Relaxed structures from a DFT study of the step O-Ru(C5H5)* + HCOOH → O-Ru(O2CH)* + CpH (earlier: RuCp2 binds at O-H and loses Cp as CpH) on α-cristobalite SiO2(101) with 4.9 single silanols per nm²

They can include metastable forms, forms that only their symmetry keeps from distorting, and reference structures, such as a clean host or a free molecule. Many lattices were held, and may come from another functional. Learned potentials proposed many of the starting structures, and made any amorphous part.

A slab (1 C, 16 H, 66 O, 1 Ru and 32 Si atoms, net moment 2 μB), relaxed in r2SCAN+rVV10 with the first 40 atoms held:
116
Lattice="12.8567 0 0 -2.0524 12.6918 0 0 0 20" pbc="T T F"
H 7.08 2.814 4.75
H 3.353 5.987 4.75
H -0.375 9.16 4.75
H 8.755 12.333 4.75
H 1.73 0.184 5.224
H 10.859 3.357 5.224
H 7.132 6.53 5.224
H 3.405 9.703 5.224
O 5.86 1.102 6.082
Si 6.589 2.542 6.105
O 2.133 4.275 6.082
Si 2.862 5.715 6.105
O 11.262 7.448 6.082
Si -0.866 8.888 6.105
O 7.535 10.621 6.082
Si 8.264 12.061 6.105
O 9.267 0.518 6.524
O 5.539 3.691 6.524
O 1.812 6.864 6.524
O 10.941 10.037 6.524
Si 2.254 0.295 6.593
O 0 2.816 6.648
Si 11.383 3.467 6.593
O 9.129 5.989 6.648
Si 7.656 6.64 6.593
O 5.402 9.162 6.648
Si 3.929 9.813 6.593
O 1.675 12.335 6.648
O 2.383 1.84 7.04
O 11.512 5.013 7.04
O 7.785 8.186 7.04
O 4.058 11.358 7.04
Si 5.232 0.017 7.095
Si 1.505 3.19 7.095
Si 10.634 6.363 7.095
Si 6.907 9.536 7.095
O 7.806 2.577 7.164
O 4.078 5.75 7.164
O 0.351 8.923 7.164
O 9.481 12.096 7.164
Si 9.099 1.718 7.596
O 10.409 2.668 7.618
Si 5.38 4.892 7.599
O 6.681 5.849 7.618
Si 1.649 8.064 7.609
O 2.956 9.015 7.616
Si 10.781 11.243 7.61
O -0.771 12.195 7.615
O 5.289 0.666 8.562
O 1.563 3.798 8.593
O 10.663 7.002 8.575
O 6.9 10.163 8.585
O 8.841 1.137 9.079
O 5.199 4.3 9.095
O 1.432 7.497 9.108
O 10.591 10.733 9.135
O 0.071 2.109 9.941
O 1.84 11.603 9.933
Si 4.631 0.346 9.99
Si 0.879 3.51 10.021
O 9.224 5.317 9.98
Si 10.011 6.734 10.023
O 5.506 8.498 10.063
Si 6.271 9.926 10.054
O 3.55 1.524 10.293
O -0.117 4.724 10.37
O 9.001 7.938 10.384
O 5.255 11.128 10.421
Si 9.378 1.322 10.59
Si 5.697 4.503 10.622
Si 1.929 7.671 10.645
O 10.841 0.65 10.708
Si 11.086 10.891 10.673
O 3.403 7.037 10.818
O 7.167 3.893 10.875
O -0.284 10.312 10.857
O 9.553 2.885 10.97
O 5.775 6.056 11.027
O 5.777 0.446 11.119
Si 12.332 1.125 11.085
Si 8.72 4.262 11.11
O 11.181 6.723 11.139
O 2.041 9.22 11.07
O 7.47 9.952 11.14
Si 1.28 10.645 11.138
O 2.023 3.439 11.183
Si 4.93 7.434 11.151
O -1.705 12.449 11.17
Si 3.404 2.654 11.422
Si -0.363 5.852 11.511
Si 8.774 9.077 11.518
O 8.369 0.574 11.601
O 4.649 3.664 11.554
O 0.904 6.85 11.598
O 10.055 10.063 11.604
Si 5.036 12.279 11.551
O 12.406 1.982 12.465
O 1.608 11.382 12.536
O 8.947 4.923 12.583
O 5.025 8.038 12.648
O 3.32 1.827 12.883
H -0.473 4.159 12.948
H 9.86 4.91 12.907
O -0.709 5.097 12.913
H 5.892 8.3 12.981
O 8.44 8.385 12.951
O 4.816 11.672 13.031
H 8.757 7.487 13.097
H 3.939 11.297 13.187
H -0.225 1.513 13.292
Ru 0.318 12.613 13.32
H 4.055 2.001 13.482
O -0.861 11.149 14.161
O 0.634 0.537 14.439
C -1.673 11.993 14.629
H 10.295 11.672 15.182

A slab (1 C, 16 H, 66 O, 1 Ru and 32 Si atoms, net moment 2 μB), relaxed in rev-vdW-DF2 with the first 40 atoms held:
116
Lattice="12.8567 0 0 -2.0524 12.6918 0 0 0 20" pbc="T T F"
H 7.08 2.814 4.75
H 3.353 5.987 4.75
H -0.375 9.16 4.75
H 8.755 12.333 4.75
H 1.73 0.184 5.224
H 10.859 3.357 5.224
H 7.132 6.53 5.224
H 3.405 9.703 5.224
O 5.86 1.102 6.082
Si 6.589 2.542 6.105
O 2.133 4.275 6.082
Si 2.862 5.715 6.105
O 11.262 7.448 6.082
Si -0.866 8.888 6.105
O 7.535 10.621 6.082
Si 8.264 12.061 6.105
O 9.267 0.518 6.524
O 5.539 3.691 6.524
O 1.812 6.864 6.524
O 10.941 10.037 6.524
Si 2.254 0.295 6.593
O 0 2.816 6.648
Si 11.383 3.467 6.593
O 9.129 5.989 6.648
Si 7.656 6.64 6.593
O 5.402 9.162 6.648
Si 3.929 9.813 6.593
O 1.675 12.335 6.648
O 2.383 1.84 7.04
O 11.512 5.013 7.04
O 7.785 8.186 7.04
O 4.058 11.358 7.04
Si 5.232 0.017 7.095
Si 1.505 3.19 7.095
Si 10.634 6.363 7.095
Si 6.907 9.536 7.095
O 7.806 2.577 7.164
O 4.078 5.75 7.164
O 0.351 8.923 7.164
O 9.481 12.096 7.164
Si 9.1 1.714 7.619
O 10.418 2.669 7.649
Si 5.381 4.888 7.62
O 6.69 5.85 7.649
Si 1.649 8.059 7.631
O 2.965 9.016 7.648
Si 10.782 11.237 7.631
O -0.762 12.196 7.647
O 5.288 0.672 8.576
O 1.569 3.807 8.605
O 10.667 7.014 8.585
O 6.899 10.176 8.596
O 8.824 1.125 9.108
O 5.188 4.282 9.123
O 1.42 7.479 9.137
O 10.581 10.704 9.161
Si 4.618 0.361 10.014
O 0.06 2.105 9.96
Si 0.867 3.52 10.038
O 9.219 5.311 9.996
Si 9.998 6.747 10.037
O 1.825 11.605 9.973
O 5.489 8.498 10.081
Si 6.253 9.941 10.071
O 3.52 1.545 10.303
O -0.149 4.74 10.369
O 8.964 7.951 10.385
O 5.219 11.147 10.432
Si 9.382 1.307 10.628
O 10.843 0.602 10.735
Si 5.708 4.491 10.656
Si 1.936 7.647 10.682
Si 11.089 10.867 10.709
O 3.412 6.982 10.849
O 7.176 3.844 10.908
O -0.28 10.254 10.899
O 9.596 2.878 11.009
Si 12.337 1.108 11.119
Si 8.733 4.252 11.148
O 5.829 6.055 11.056
O 2.085 9.206 11.109
O 5.757 0.482 11.166
O 2 3.467 11.23
O 11.165 6.761 11.176
Si 4.941 7.422 11.188
O 7.45 9.985 11.179
Si 1.287 10.624 11.185
O -1.672 12.437 11.194
Si 3.388 2.665 11.461
Si -0.388 5.853 11.545
O 4.644 3.677 11.613
Si 8.747 9.076 11.553
Si 5.014 12.286 11.596
O 8.366 0.576 11.663
O 0.903 6.839 11.658
O 10.049 10.053 11.665
O 12.399 1.968 12.516
O 8.953 4.93 12.63
O 1.624 11.35 12.608
O 5.025 8.025 12.7
O 3.318 1.814 12.928
O -0.767 5.068 12.939
H -0.519 4.12 12.966
H 9.878 4.911 12.955
H 5.905 8.269 13.042
O 8.386 8.355 12.982
H 8.701 7.442 13.112
O 4.785 11.659 13.08
H 3.889 11.298 13.234
H -0.207 1.488 13.343
Ru 0.366 12.591 13.417
H 4.054 2.013 13.535
O -0.783 11.135 14.309
O 0.683 0.53 14.494
C -1.624 11.983 14.74
H 10.333 11.674 15.296

A slab (1 C, 16 H, 66 O, 1 Ru and 32 Si atoms, net moment 2 μB), relaxed in PBEsol with the first 40 atoms held:
116
Lattice="12.8567 0 0 -2.0524 12.6918 0 0 0 20" pbc="T T F"
H 7.08 2.814 4.75
H 3.353 5.987 4.75
H -0.375 9.16 4.75
H 8.755 12.333 4.75
H 1.73 0.184 5.224
H 10.859 3.357 5.224
H 7.132 6.53 5.224
H 3.405 9.703 5.224
O 5.86 1.102 6.082
Si 6.589 2.542 6.105
O 2.133 4.275 6.082
Si 2.862 5.715 6.105
O 11.262 7.448 6.082
Si -0.866 8.888 6.105
O 7.535 10.621 6.082
Si 8.264 12.061 6.105
O 9.267 0.518 6.524
O 5.539 3.691 6.524
O 1.812 6.864 6.524
O 10.941 10.037 6.524
Si 2.254 0.295 6.593
O 0 2.816 6.648
Si 11.383 3.467 6.593
O 9.129 5.989 6.648
Si 7.656 6.64 6.593
O 5.402 9.162 6.648
Si 3.929 9.813 6.593
O 1.675 12.335 6.648
O 2.383 1.84 7.04
O 11.512 5.013 7.04
O 7.785 8.186 7.04
O 4.058 11.358 7.04
Si 5.232 0.017 7.095
Si 1.505 3.19 7.095
Si 10.634 6.363 7.095
Si 6.907 9.536 7.095
O 7.806 2.577 7.164
O 4.078 5.75 7.164
O 0.351 8.923 7.164
O 9.481 12.096 7.164
Si 9.102 1.717 7.613
O 10.417 2.669 7.636
Si 5.384 4.891 7.613
O 6.688 5.852 7.637
Si 1.651 8.062 7.628
O 2.962 9.016 7.635
Si 10.784 11.24 7.628
O -0.763 12.195 7.634
O 5.286 0.653 8.578
O 1.569 3.789 8.607
O 10.668 7.009 8.581
O 6.89 10.16 8.598
O 8.838 1.155 9.112
O 5.212 4.299 9.121
O 1.437 7.509 9.144
O 10.593 10.74 9.167
Si 4.611 0.368 10.015
O 0.039 2.122 9.977
Si 0.868 3.518 10.039
O 9.193 5.334 9.987
Si 9.993 6.753 10.028
O 1.799 11.627 10.005
O 5.441 8.536 10.1
Si 6.245 9.951 10.076
O 3.535 1.572 10.277
O -0.127 4.754 10.353
O 8.978 7.97 10.365
O 5.245 11.182 10.43
Si 9.36 1.354 10.639
Si 5.694 4.532 10.659
Si 1.906 7.682 10.702
Si 11.059 10.91 10.725
O 10.817 0.663 10.787
O 3.379 7.041 10.917
O 9.557 2.92 11.025
O 7.16 3.916 10.969
O 5.781 6.094 11.045
O -0.311 10.316 10.951
O 2.02 9.236 11.143
O 5.748 0.493 11.161
Si 12.314 1.152 11.155
O 1.998 3.459 11.229
Si 8.722 4.306 11.167
O 11.156 6.752 11.163
Si 4.916 7.464 11.216
O 7.439 9.97 11.179
Si 1.255 10.667 11.224
O -1.723 12.469 11.226
Si 3.395 2.677 11.441
Si -0.399 5.849 11.53
Si 8.744 9.074 11.542
O 4.631 3.706 11.598
Si 5.01 12.31 11.59
O 8.339 0.622 11.662
O 0.872 6.854 11.657
O 10.022 10.075 11.658
O 12.4 2.021 12.54
O 9.001 5.003 12.624
O 1.625 11.385 12.641
O 5.062 8.046 12.725
O 3.355 1.822 12.902
H -0.571 4.083 12.898
O -0.799 5.042 12.902
H 9.948 4.986 12.899
H 8.681 7.397 13.037
H 5.962 8.285 13.021
O 8.399 8.329 12.957
O 4.764 11.687 13.068
H 3.852 11.359 13.208
H -0.121 1.561 13.357
Ru 0.403 12.654 13.423
H 4.121 2.005 13.478
O -0.736 11.281 14.408
O 0.785 0.69 14.48
C -1.543 12.168 14.812
H 10.427 11.916 15.42
